Calculated properties

C15 ZrV$_{2}$ (space group Fd$\bar{3}$m), Hf$_{\mathrm{Zr}}$ center, with 12.5% hafnium; LDA; density of states within about 0.4 eV of the Fermi level: 1.674 states/eV per atom
InAlAsSb (space group R3m); PBE; density of states within about 0.4 eV of the Fermi level: 0.415 states/eV per atom
ordered Sn$_{0.5}$Ge$_{0.5}$ (space group P3m1); PBEsol; density of states within about 0.4 eV of the Fermi level: 0.144 states/eV per atom
Nb$_{3}$SnS$_{8}$ (space group Imm2), Vac$_{\mathrm{S}}$[0] center (site 3 of 4), cell size N$_{atoms}$ = 24; PBE; density of states within about 0.4 eV of the Fermi level: 0.413 states/eV per atom
MoNbN$_{2}$ (space group P$\bar{6}$m2), Vac$_{\mathrm{Nb}}$[0] center, cell size N$_{atoms}$ = 36; PBE (remark: doubtful); density of states within about 0.4 eV of the Fermi level: 0.460 states/eV per atom
alpha-Ti (space group P63/mmc), neutral O interstitial, 36-atom cell; PBEsol; density of states within about 0.4 eV of the Fermi level: 1.143 states/eV per atom
Pt2NiAgAl4 (space group Amm2); r2SCAN; density of states within about 0.4 eV of the Fermi level: 0.272 states/eV per atom
PdSeS (space group Pca2$_{1}$); PBE (remark: doubtful); density of states within about 0.4 eV of the Fermi level: 0.204 states/eV per atom
Li2AgP (space group P63/mmc); SCAN; density of states within about 0.4 eV of the Fermi level: 0.053 states/eV per atom
Si$_{2}$CGe (space group Pmc2$_{1}$), Vac$_{\mathrm{Si}}$[0] center (site 2 of 2), cell size N$_{atoms}$ = 32; r2SCAN; density of states within about 0.4 eV of the Fermi level: 0.121 states/eV per atom
Hf1 Nb1 O4 (space group P-4m2), In replacing Nb, 1 in 4; PBEsol; density of states within about 0.4 eV of the Fermi level: 0.228 states/eV per atom
TaGe$_{2}$ (tantalum digermanide) (space group P3$_{2}$12); PBE; density of states within about 0.4 eV of the Fermi level: 0.318 states/eV per atom
alpha-zirconium (space group P6$_{3}$/mmc), Zr$_{\mathrm{i}}$[0] center, cell size N$_{atoms}$ = 36; LAK; density of states within about 0.4 eV of the Fermi level: 0.891 states/eV per atom
VTaC$_{2}$ (space group R$\bar{3}$m), Va$_{\mathrm{V}}$[0] center, cell size N$_{atoms}$ = 28; PBE; density of states within about 0.4 eV of the Fermi level: 0.386 states/eV per atom
Ta (tantalum) (space group Im$\bar{3}$m), Vac$_{\mathrm{Ta}}$[0] center, cell size N$_{atoms}$ = 32; PBE; density of states within about 0.4 eV of the Fermi level: 1.236 states/eV per atom
fluorite-type Al$_{2}$Cu, Vac$_{\mathrm{Cu}}$[0] center, cell size N$_{atoms}$ = 24; SCAN; density of states within about 0.4 eV of the Fermi level: 0.284 states/eV per atom
Pt$_{3}$NiAl$_{6}$ (space group P3m1), Cu$_{\mathrm{Pt}}$ center (site 2 of 3), 1/9 substitution; PBEsol; density of states within about 0.4 eV of the Fermi level: 0.215 states/eV per atom
IrPtSi$_{2}$ (space group Pmn2$_{1}$), Ru$_{\mathrm{Ir}}$ center, with 12.5% ruthenium; r2SCAN (remark: doubtful: the average over energy may be far from the value at the Fermi level itself, and can even change the other way); density of states within about 0.4 eV of the Fermi level: 0.149 states/eV per atom
TaNb3S8 (space group P2/m), neutral Nb vacancy (site 3 of 3), 24-atom cell; PBE+D3(BJ); density of states within about 0.4 eV of the Fermi level: 0.463 states/eV per atom
AuSb2 (space group Pa-3), neutral Sb vacancy, 24-atom cell; PBE; density of states within about 0.4 eV of the Fermi level: 0.474 states/eV per atom
Hf$_{4}$TaS$_{6}$Te$_{4}$ (space group P$\bar{3}$m1), Cl$_{\mathrm{Te}}$ center (site 2 of 2), 1/16 substitution; r2SCAN+rVV10; density of states within about 0.4 eV of the Fermi level: 0.339 states/eV per atom
Co$_{2}$B (dicobalt boride) (space group I4/mcm), Cl$_{\mathrm{B}}$ center, 1/8 substitution; PBEsol; density of states within about 0.4 eV of the Fermi level: 1.054 states/eV per atom; spin polarisation near the Fermi level: -50.16 %; largest spin moment on one atom: 0.948 μB
LiZn$_{3}$ (space group P6$_{3}$/mmc), Cu$_{\mathrm{Li}}$ center, 1/6 substitution; PBEsol (remark: doubtful); density of states within about 0.4 eV of the Fermi level: 0.216 states/eV per atom
Zr3CN (space group R3c), P substituting for N, 1 in 6; PBEsol; density of states within about 0.4 eV of the Fermi level: 0.603 states/eV per atom